First-principles data

PBEsol + Landauer transport predicts that the O-decorated (11-23)[1-100] symmetric tilt grain boundary in hcp Ru (interstitial solute, areal density 1.21 nm⁻²) (remark: the same calculation in r2SCAN missed its lab check on pure metals' clean boundaries; may not be converged) has an excess specific resistance relative to the clean boundary of -0.030 fΩ m², a specific resistance of 0.618 fΩ m², a mean electron reflection probability of 51.7 % and a G/A (Landauer) of 0.8364 ×10¹⁵ S/m². LAK + Landauer transport predicts that O interstitial at the asymmetric Σ27 (1 -4 1)/(-11 -4 5) grain boundary in bcc Mo (θ = 35.4°) (MLIP stability rank 27/87 (rank 1 most stable), solute coverage 0.79 atoms/nm²) (remark: the same calculation in r2SCAN missed its lab check on pure metals' clean boundaries) has an excess specific resistance relative to the clean boundary of 0.074 fΩ m², a specific resistance of 1.07 fΩ m², a mean electron reflection probability for incidence from the (1 -4 1) grain of 56.1 %, a mean electron reflection probability for incidence from the (-11 -4 5) grain of 55.3 % and a G/A (Landauer) of 0.5206 ×10¹⁵ S/m². PBEsol+SOC + Landauer transport predicts that Cl at the Σ3 (111)[1-10] symmetric tilt grain boundary (coherent twin) in fcc Ir (substituting for Ir, 5.21 solute atoms per nm²) (remark: the same calculation in r2SCAN missed its lab check on pure metals' clean boundaries; the solute changed the boundary's structure; may not be converged) has an excess specific resistance relative to the clean boundary of 0.694 fΩ m², a specific resistance of 0.832 fΩ m², a mean electron reflection probability of 60.1 % and a G/A (Landauer) of 0.7233 ×10¹⁵ S/m². PBEsol + Landauer transport predicts that Cu at the Σ3 (111)[1-10] symmetric tilt grain boundary (coherent twin) in fcc Rh (substituting for Rh, 1.33 solute atoms per nm²) (remark: the same calculation in r2SCAN missed its lab check on pure metals' clean boundaries; may not be converged) has an excess specific resistance relative to the clean boundary of 0.0596 fΩ m², a specific resistance of 0.138 fΩ m², a mean electron reflection probability of 23.2 % and a G/A (Landauer) of 1.688 ×10¹⁵ S/m². r²SCAN + Landauer transport gives Ag substituting for Al at the Σ5 (310)[001] symmetric tilt grain boundary in CsCl-type RuAl (3.55 solute atoms per nm²) (remark: this method missed its lab check on pure metals' clean boundaries; the functionals differ widely on the added resistance; may not be converged) an excess specific resistance relative to the clean boundary of 0.19 fΩ m², a specific resistance of 2.59 fΩ m², a mean electron reflection probability of 77.2 % and a G/A (Landauer) of 0.2984 ×10¹⁵ S/m². PBEsol + Landauer transport predicts that Al substituting for Sc at the Σ11 (113)[1-10] symmetric tilt grain boundary in L12 Al3Sc (areal solute density 1.81 atoms/nm²) (remark: the same calculation in r2SCAN missed its lab check on pure metals' clean boundaries; may not be converged) has an excess specific resistance relative to the clean boundary of -0.27 fΩ m², a specific resistance of 1.44 fΩ m², a mean electron reflection probability of 45.4 % and a G/A (Landauer) of 0.3145 ×10¹⁵ S/m². PBEsol + Landauer transport predicts that Ti at the Σ13 (320)[001] symmetric tilt grain boundary in fcc Cu (substituting for Cu, 1.45 solute atoms per nm²) (remark: the same calculation in r2SCAN missed its lab check on pure metals' clean boundaries; may not be converged) has an excess specific resistance relative to the clean boundary of 0.232 fΩ m², a specific resistance of 0.348 fΩ m², a mean electron reflection probability of 28.9 % and a G/A (Landauer) of 0.8305 ×10¹⁵ S/m². PBEsol + Landauer transport predicts that H at the asymmetric 31° grain boundary (-5 -3 4)/(-3 2 1) in θ-CuAl2 (putative ground state, 3.63 solutes/nm²) (remark: the same calculation in r2SCAN missed its lab check on pure metals' clean boundaries) has an excess specific resistance relative to the clean boundary of 0.167 fΩ m², a specific resistance of 1.10 fΩ m², a mean electron reflection probability for incidence from the (-5 -3 4) grain of 52.6 %, a mean electron reflection probability for incidence from the (-3 2 1) grain of 51.1 % and a G/A (Landauer) of 0.4717 ×10¹⁵ S/m². r²SCAN + Landauer transport gives silver on the Ni sublattice at the Σ3 (112)[1-10] symmetric tilt grain boundary in NiAl with the CsCl structure (areal solute density 4.98 atoms/nm²) (remark: this method missed its lab check on pure metals' clean boundaries; the solute changed the boundary's structure; may not be converged) an excess specific resistance relative to the clean boundary of 0.044 fΩ m², a specific resistance of 0.335 fΩ m², a mean electron reflection probability of 26.0 % and a G/A (Landauer) of 0.7755 ×10¹⁵ S/m². LAK + Landauer transport gives interstitial F at the (112)[1-10] symmetric tilt grain boundary in C11b MoSi2 (areal solute density 1.22 atoms/nm²) (remark: the same calculation in r2SCAN missed its lab check on pure metals' clean boundaries; may not be converged; sensitive to the cell, as the crystal has few channels) an excess specific resistance relative to the clean boundary of -6.3 fΩ m², a specific resistance of 9.98 fΩ m², a mean electron reflection probability of 53.7 % and a G/A (Landauer) of 0.05380 ×10¹⁵ S/m². r²SCAN + Landauer transport gives O at the asymmetric 104° grain boundary (2 -3 5)/(-1 0 -1) in MnP-type NiSi (lowest arrangement found, 3.16 solute atoms per nm²) (remark: this method missed its lab check on pure metals' clean boundaries; the solute changed the boundary's structure; may depend on the cell's size; may not be converged) an excess specific resistance relative to the clean boundary of 0.44 fΩ m², a specific resistance of 2.38 fΩ m², a mean electron reflection probability for incidence from the (2 -3 5) grain of 57.2 %, a mean electron reflection probability for incidence from the (-1 0 -1) grain of 60.4 % and a G/A (Landauer) of 0.2473 ×10¹⁵ S/m².